Calculated properties

## V₆RuPd [Pm3̄, #200]
r2SCAN results
average DOS within approximately ±0.2 eV of the Fermi level: 0.771 states/eV per atom

## CaIrSn [P4/nmm, #129], under 3 GPa pressure
AM05 results
average DOS within approximately ±0.2 eV of the Fermi level: 0.469 states/eV per atom